HSE06 on r2SCAN+rVV10 geometries predicts that polar orthorhombic (Pca21) HfO2 with Sc on 6.25% of the cation sites and compensating vacancies on 1.56% of the O sites (clamped to the polar phase's (111) plane at -1% biaxial strain, in its own lowest orientation, one quasi-random Hf30Sc2O63 cell) (remark: not checked against measurements) has a ΔE_HOMO relative to the polar Pca2_1 film, aligned at the anions of 0.00 eV and a lowest unoccupied level relative to that of the polar Pca21 film, aligned at the anions of 0.01 eV. HSE predicts that silver on the hafnium site in m-hafnium oxide (charge 0, spin 1/2, about C1 symmetry, nucleus: Ag with 4 O at 1.94 to 2.01 Å, part of the defect, 3.0 Å from the atom with the most spin) has a Voronoi spin population of the atom of 0.004 electrons and a d-projected spin magnetization within the atom's PAW sphere of 0.004 electrons. ωB97M-V/C-PCM//B3LYP-D4 predicts that the Si–H bond of the SiGe model cluster SiH2(GeH3)–H oxidized by aqueous H2O2 in the presence of HCl (one-step oxidation mechanism, with 3 additional explicit waters, etchant as a preformed complex at 1 M) (remark: this method missed its lab check; probably too high, as this functional overestimates saddles with a long O-O bond) has a ΔG‡ relative to separated reactants for Si-O bond formation, H-O bond formation, Si-H bond breaking, O-O bond breaking and H transfer, 25 °C of 144.1 kJ mol⁻¹. r²SCAN predicts that Pd2Al3 [P-3m1] (D5₁₃ structure, uniaxial tension along [10-10], all other stress components relaxed) has a strain perpendicular to both the pulling direction and [-12-10] at 1% axial extension of -0.2 %, a strain perpendicular to both the pulling direction and [-12-10] at 2.5% axial extension of -0.4 %, a strain perpendicular to both the pulling direction and [-12-10] at 5% axial extension of -0.8 %, a strain perpendicular to both the pulling direction and [-12-10] at 7.5% axial extension of -1.0 %, a strain perpendicular to both the pulling direction and [-12-10] at 10% axial extension of -1.2 % and a strain perpendicular to both the pulling direction and [-12-10] at 12.5% axial extension of -1.4 %. r²SCAN predicts that a pair made of sodium on the zinc site and silicon on the zinc site in wurtzite zinc oxide [P63mc] (global-minimum configuration found for each charge state) (remark: not checked against measurements) has a relaxation volume (charge state +1, electron reservoir at the VBM) of 3.4 Å³, a relaxation volume in charge state +1 with the Fermi level at the conduction band minimum of 5.1 Å³, a linear strain dependence of the formation energy under in-plane biaxial tension on (001), defect charge +1, Fermi level pinned at the valence band edge of -70 meV/%, a lowest slope of formation energy vs. tensile strain among defect orientations, uniaxial stress along [100], charge +1, Fermi level at the valence band maximum of -35 meV/% and a maximum strain derivative of the defect formation energy over orientations, uniaxial tension along [100], charge state +1, Fermi level at the VBM of -6 meV/%. PBEsol on r2SCAN geometries gives vacancy-assisted osmium migration in titanium carbide [Fm-3m] (substituting for C, as a complex with a vacant C site) (remark: the same calculation in r2SCAN missed its lab check; an upper bound) an Ea for diffusion at constant cv of 0.99 eV. HSE06 on r2SCAN geometries gives an O atom (bonded to 1 In and 2 Ga; 3.41 Å from the defect) at an O vacancy (charge 0; the missing O was bonded to 1 In and 2 Ga; nearest metals Ga at 1.5 Å, Ga at 1.7 Å, In at 2.2 Å, Ga at 3.5 Å and Ga at 3.6 Å) in amorphous In-Ga oxide (In:Ga = 1:5) (remark: such values missed their lab check; a learned potential made the glass) an oxygen-17 quadrupolar coupling C_Q of 4.43 MHz. dielectric-dependent r2SCAN hybrid on r2SCAN geometries gives interstitial K at the Frank partial of vacancy type in Si [Fd-3m] (Burgers vector 1/3⟨111⟩, line along ⟨110⟩, fault plane (111), core structure: 5/7 ring, with every atom fourfold, one defect per 15.4 Å of line) (remark: the same calculation in r2SCAN missed its lab check) a binding energy to the dislocation in charge state +1 (positive = attractive) of 4.34 eV. GGA-PBEsol predicts that the band of the antisymmetric N-H stretch of NH2 bonded to N and Ru (one mode per cell) at the reacting site after the step O-Ru(EtCp)* + N2H4 → O-Ru(NHNH2)* + EtCpH (earlier: Ru(EtCp)(dmpd) binds at O-H and loses dmpd as Hdmpd; dmpd = 2,4-dimethylpentadienyl) on α-cristobalite SiO2(101) with 4.9 single silanols per nm² (1.6 nm² cell) (remark: the product may have lower forms) has a d_avg of the bonds involved in the stretching mode of 1.028 Å. ωB97M-V//r2SCAN+rVV10 predicts that a neutral Y atom on Al's site in clean AlN(10-10) (1.23 nm² cell) (remark: r2SCAN+rVV10 missed its lab check; includes a rearrangement of the surface) has a ΔE_seg from layer 6 to layer 3, negative when the atom prefers layer 3 of -0.46 eV. r2SCAN+rVV10//rev-vdW-DF2 gives the reaction Ru(EtCp)(dmpd)* → Ru(dmpd)* + (EtCp)* on Ru(10-15) precovered with 11.8 H per nm² (1.69 nm² cell, dmpd: 2,4-dimethylpentadienyl) (remark: the same calculation in rev-vdW-DF2 missed its lab check on clean surfaces' barriers; the barrier may be far too high, as the path may not begin at the reactant's lowest pose; DFT didn't follow the whole path; the clean surface's value is doubtful) an ETS(covered) − ETS(clean), both relative to the gas phase of 3.16 eV. r2SCAN+rVV10 predicts that an O atom (in a molecule with no bond to the surface; bonded to C; accepting 2 H bonds from O) of intact adsorbed EtCOOH on α-Al2O3 (0001) (hydroxylated, bridging OH: 15.3 nm⁻²) (at a coverage of 0.73/nm²) has an O-C bond distance of 1.23 Å, a min. accepted H-bond length (H···A, donor O) of 1.97 Å and a z − z(top heavy atom of the adsorbate-free surface) of 2.5 Å. HSE predicts that a Ga vacancy near the interface of Al2O3 on As-terminated In0.5Ga0.5As(001) (5.4 Å into the In0.5Ga0.5As from interface 1, the upper As-terminated (001) face of In0.5Ga0.5As against Al2O3, at a site bonded to 4 As) (remark: one site in one model; one charge is only metastable; the defect moves or rebonds away from this site; this method missed its lab check; includes rebonding) has a ΔQ between the relaxed geometries of charge states +1 and -3 of 26.8 amu^½ Å. HSE06 ΔSCF on r2SCAN+rVV10 geometries predicts that an N atom (in a molecule with no bond to the surface; bonded to H and 2 Si) of intact adsorbed SiMe3(NHSiMe3) on MgO(100) (clean surface) (at a coverage of 0.71/nm²) (remark: not checked against measurements) has a core-level N 1s binding-energy shift relative to N bonded to H and 2 Si in gaseous SiMe3(NHSiMe3) of -0.42 eV. HSE06 ΔSCF on r2SCAN+rVV10 geometries gives an N atom (bonded to 2 C and Si, and to Si of the surface) of intact adsorbed SiMe2(NMe2)2 on buckled-dimer Si0.5Ge0.5(100)p(2×2) surface without adsorbates (at a coverage of 0.82/nm²) (remark: its lab check passed, but had no case like this; one random arrangement of the alloy; at best metastable, as a reacted form is lower) a N 1s BE (vs. E_vac of the adsorbate-free surface, one-point calibration to experiment) of 405.18 eV. DD-RSH-CAM predicts that W on Al's site in Ga3AlP4 [P-43m] (an ordered alloy) has a most positive stable charge state of 1 e and a lower limit of the stable charge states of -1 e. HSE06 (relaxed in HSE06) gives the F_O defect in a-In-Ga-Zn-O with a cation ratio of In:Ga:Zn = 10:1:1 (n-type limit (EF at the CBM), ½F2 and ½O2 reservoirs, O site with pre-defect bonds to In of 2.09, 2.15, 2.26 and 2.42 Å) (remark: a learned potential made the glass; not checked against measurements; one site in one model; the ion has left its site, so it's more like an interstitial near a neutral vacancy) an E^f (q = -1) of 0.50 eV. G0W0@ωB97X-D3(BJ)//ωB97X-D3(BJ) predicts that gaseous Se(tBu)2 (name: bis(tert-butyl)selenium) has a binding energy of occupied level 13 counted down from the HOMO, degenerate levels counted once of 18.3 eV. rev-vdW-DF2 gives H_Si in CsCl-type RuSi(110) (Ru/Si termination, site depth 2.1 Å) (H at the side of the vacancy, vacancy formation included) (remark: this method missed its lab check on pure metals) a ΔE_sub for H replacing Si, gas-phase ½ H2 and solid Si references of 1.97 eV and a segregation energy relative to the equivalent site 4.2 Å below the surface (negative if this site is favored) of 0.14 eV. LC-ωPBE-D3(BJ)/SMD//B3LYP-D4 gives Si-Si cleavage by HF2⁻(aq) in silicon modeled as the SiF3-SiF3 cluster (microsolvated by 3 extra waters, 1 mol/L etchant, associative route) (remark: this method missed its lab check; in ωB97M-V/SMD it lies below a neighboring minimum, so is no barrier from that side) a ΔG‡ of TS4 measured from the separated reactants at 25 °C (step with 2 H transfers) of -39.5 kJ mol⁻¹. RPBE-D3(0) on r2SCAN+rVV10 geometries gives a single C atom on a freestanding h-BN monolayer with one B vacancy (remark: barely checked against measurements) a relative stability vs an adatom on the pristine sheet at the deepest site (negative = more stable) of -12.02 eV. r²SCAN gives SiGe:Mg (F-43m, N_Mg = 3.7×10²⁰ cm⁻³, 1.56% of Ge sites) (atomically ordered alloy, regular array of charge-neutral dopants, local symmetry -43m, undoped lattice constants from r2SCAN) (remark: not checked against measurements) an average distance from Mg to its nearest neighbors of 2.527 Å, a displacement of the Mg atom from its ideal lattice site of 0.00 Å, a supercell magnetic moment per dopant atom of 0.84 Bohr magnetons and a mean undoped-host bond length at the substitution site of 2.402 Å. ωB97M-V/SMD//B3LYP-D4 predicts that the second intermediate in the aqueous cleavage of the Ti-O bond of Ti(OSiH3)2(OH)-OSiH3 (a cluster model of a silicate of Ti) by HF (3 further explicit waters, etchant at 1 mol/L, a path on which the metal first binds the new group; at this point: with the bond whole and a new group other than water on the metal) has a Wiberg index of the scissile Ti–O bond to the leaving group of 0.25, an IAO partial charge of the central Ti of 1.49 e, a q_IAO(leaving O) of -0.86 e and a Wiberg index of the Ti–F bond just formed of 0.61. r2SCAN+rVV10 gives the reaction OH(surface) + 1/2 Br2(g) → Br(surface) + 1/2 O2(g) + 1/2 H2(g) on hydroxylated bixbyite Y2O3(111) (3.1 bridging OH nm⁻²) after exchange of 0.5 OH nm⁻² for Br (in-plane supercell area: 1.94 nm2) (remark: not checked against measurements) a mean ΔE_rxn from zero up to this coverage of 0.71 eV.